Formula; Symmetry; Case; Method; Electron band mass [m_e]
SbBiSeTe2; R3m, no. 160; 2D slab, 3 layers; r2SCAN+D3(BJ); 0.10